First-principles data

RPBE ΔSCF on r²SCAN+rVV10 geometries gives a surface Co atom (bonded to H and 9 Co; level with the adsorbate-free surface's top heavy atom; one of 2 alike) beside the adsorbed product of the step AlHMe2 → AlMe2* + H* on bare (0001)-oriented cobalt surface (θ = 1.19 nm⁻²) (remark: its lab check passed, but had no case like this; the product may have lower forms; about the mean of a spin-split line) a core-level Co 2p3/2 binding-energy shift (relative to the substrate's own line) of -0.14 eV.